{"formula": "Zn diffusion along the (21-31) twin boundary in hcp Ru", "xc": "PBEsol", "remark": "the same calculation in r2SCAN missed its lab check", "activation energy for migration of the Zn–vacancy pair on Ru sites along [-12-1-3] [eV]": 1.95, "migration barrier of the pair of substitutional Zn and a vacancy on Ru sites (in the plane, perpendicular to [-12-1-3]) [eV]": 1.95, "migration activation energy Em of interstitial(cy) Zn parallel to [-12-1-3] [eV]": 1.42, "migration barrier of the Zn interstitial or interstitialcy (in the plane, perpendicular to [-12-1-3]) [eV]": 1.93}